DFT results

r²SCAN+rVV10 gives RhNaO2 [P63/mmc, hexagonal] a calculated density of 6.10 g/cm^3, an energy above the convex hull of competing phases of 23 meV atom⁻¹ and an energy of cohesion of 4.53 eV per atom.